Computed values

MoCl5* dissociation to MoCl4* + Cl* on O/Mo(110) with 10.7 O atoms/nm², in-plane cell area 1.12 nm² | RPBE//rev-vdW-DF2 (remark: it may split as it lands; a ligand has nearly left the adsorbed molecule; the layer has a lower arrangement that the search missed; the layer rearranges into a higher form than its reference, and a lower one may exist; further bonds break past the saddle) | reverse barrier referenced to the products adsorbed separately 2.02 eV